tetragonal WO₃ (P4/nmm), at 8 GPa by PBE (remark: doubtful: it includes the strain energy of another functional's geometry) → enthalpy relative to the P4/ncc phase 36.09 meV atom⁻¹